Calculated properties

Within HSE06, Si dangling bond back-bonded to two Si and one O near the HfSiO4/Si(001) interface (0.7 Å into the Si from interface 1, the upper (001) face of Si against HfSiO4, total charge 0, reaction: Si-H + HCl → Si-Cl + H2) (remark: one path at one site in one model; not checked against measurements) is found to have a reactant-state energy measured from the neutral passivated site and a gas-phase HCl molecule at infinite separation of 1.22 eV, a relative energy of the transition structure (zero: neutral passivated defect alone + gaseous HCl) of 1.94 eV and a reaction energy for infinitely separated reactants and products of -0.31 eV.

SOCl2 on Ir(111) with one fcc-hollow O per four surface Ir atoms in a (2×2) arrangement (coverage 0.98 per nm², intact) was studied in rev-vdW-DF2 (remark: not checked against measurements; at best metastable, as a reacted form is lower in r2SCAN+rVV10), where its adsorption energy E_ads (negative = exothermic) equals -1.05 eV.

Within PBEsol, the F impurity in a Σ7 [-111](321) symmetric tilt boundary of FCC Cu (1.05 solute atoms per nm²) (remark: the same calculation in r2SCAN missed its lab check) is found to have a segregation energy at the most stable site, relative to the most stable site in bulk Cu (negative = bound) of -1.00 eV.

Within HSE06, Fe at the Pb position in ordered PbZr0.5Ti0.5O3 [R3m] (on the 3a site with 9 O neighbours at a mean 2.77 Å) (remark: a lower state may be missing; less sure for a partly filled d or f shell; a charge may not be stable; the host's gap is unsure; this method missed its lab check) is found to have an E(+3/+2) - E_VBM of 0.15 eV, an E_CBM - E(+3/+2) of 3.77 eV, an E(0/-1) - E_VBM of 3.21 eV and an E_CBM - E(0/-1) of 0.71 eV.

Within r²SCAN+rVV10 on rescaled r²SCAN geometries, B bound to the Ta vacancy in tantalum disilicide [P6222] (B next to 4 Si, including the vacancy's formation, B taken from B2H6 with release of H2, removed Ta referred to the pure element) (remark: not checked against measurements) is found to have a heat of solution without zero-point correction of 4.41 eV and a solution energy E_sol with r²SCAN ZPE of 4.08 eV.

Within r²SCAN+rVV10, the reaction O-Zr(NMe2)3* + H2S → O-Zr(NMe2)2(SH)* + HNMe2 (co-reactant's ligand exchange; following O-H* + Zr(NMe2)4 → O-Zr(NMe2)3* + HNMe2; the grafted Zr is bonded to one O and one OH of the surface) on α-cristobalite SiO2(101) with 4.9 single silanols per nm² (1.63 nm² cell) (remark: the starting surface has a lower form) is found to have a ZPE contribution to E_a (from the adsorbed state) of -0.04 eV, a vibrational zero-point contribution to the saddle-point energy relative to the reactants at infinite separation of 0.03 eV, a ΔE_ZPE for reactant adsorption before reaction of 0.07 eV and a ΔE_ZPE of reaction, separated products minus separated reactants of 0.16 eV.

gaseous Pt(OH)(acac) (name: (acetylacetonato)(hydroxo)platinum) was studied in binary-encounter-Bethe (BEB) theory on Hartree-Fock orbitals with an ωB97M-V threshold (remark: not checked against measurements), where its 70 eV total electron ionisation (EI) cross-section equals 20.8 Å², its 100 eV total electron ionisation (EI) cross-section equals 20.9 Å², its 200 eV total electron ionisation (EI) cross-section equals 17.4 Å², its 500 eV total electron ionisation (EI) cross-section equals 10.6 Å² and its 1000 eV total electron ionisation (EI) cross-section equals 6.54 Å².

Within r²SCAN+rVV10//rev-vdW-DF2, the reaction Ru(dmpd)2(g) + 11 O2(g) → Ru(s) + 8 CO2(g) + 6 CO(g) + 11 H2(g) (dmpd: 2,4-dimethylpentadienyl) (remark: this method missed its lab check, putting depositions too far uphill) is found to have a reaction energy from total electronic energies of -33.25 eV, a reaction Gibbs energy at 200 °C with all gaseous species at partial pressures of 1 bar of -43.50 eV, a reaction Gibbs energy at 300 °C with all gaseous species at partial pressures of 1 bar of -45.20 eV and a reaction Gibbs energy at 400 °C with all gaseous species at partial pressures of 1 bar of -46.93 eV.

the Si(GeH3)(OH)F-GeH3 cluster model of SiGe in the second intermediate state of silicon–germanium bond scission by HF2⁻ in water (3 further explicit waters, etchant at 1 mol/L, associative path; at this point: with the bond broken and a new group on the center) was studied in B3LYP-D4/C-PCM, where its r(Si–Ge_leaving) equals 4.164 Å.

Within r2SCAN, Al at the La position paired with the H interstitial in A-type lanthanum(III) oxide (charge -1, Cs symmetry, local vibrational mode: the 6th highest of 7, mostly of atoms other than the defect's H and Al) (remark: its lab check passed, but had no case like this) is found to have a harmonic wavenumber of 661 cm⁻¹.

Within harmonic transition-state theory on RPBE//rev-vdW-DF2, the reaction Ni(CH2CHCH2)(Cp)* → Ni(CH2CHCH2)* + (Cp)* on Si-terminated NiSi2(111) precovered with 5.2 CH3 per nm² (1.15 nm² cell) (remark: DFT didn't follow the whole path; may be too fast, as any rise to the separated fragments isn't counted; the reactant is unbound in this method, so this means little) is found to have a 200 °C forward rate constant, log10(k/s⁻¹) of 9.0, a 300 °C forward rate constant, log10(k/s⁻¹) of 9.9 and a 400 °C forward rate constant, log10(k/s⁻¹) of 10.5.

Interstitial In diffusion in cubic scandium(III) oxide [Ia-3] (path: the lowest for long-range travel, charge +1) was studied in HSE06 (remark: a rival form or path lies close; not checked against measurements), where its lowest principal value of the elastic dipole difference, saddle point minus orientation-averaged ground state (positive = expansive) equals 7.1 eV, its intermediate principal value of the saddle-point elastic dipole tensor relative to the orientation-averaged ground state (positive = expansive) equals 10.0 eV and its maximum eigenvalue of the elastic dipole difference P_saddle − ⟨P_gs⟩, with ⟨ ⟩ the average over orientations (positive = expansive) equals 14.2 eV.